gas-phase addition Mo((CH3)3CN)2(N(CH3)2)2 + H2 → MoH((CH3)3CNH)((CH3)3CN)(N(CH3)2)2 by ωB97X-D3(BJ) → Hirshfeld charge on the Mo in the product 0.71 e
second transition state in the aqueous cleavage of the Si-Si bond of SiH-Si across the dimer of a nine-atom cage cut from Si(100) and capped with H (a cluster model of silicon) by OH⁻, 3 further explicit waters, etchant at 1 mol/L, associative path; at this point: Si-Si breaks by B3LYP-D4/C-PCM → Si-Si distance (bond to the leaving group) 2.532 Å, magnitude of the imaginary frequency 64 cm-1